DFT results

HfZrTi2S8 in Pm by SCAN (remark: doubtful: it includes the strain energy of another functional's geometry) → formation energy -1.55 eV atom⁻¹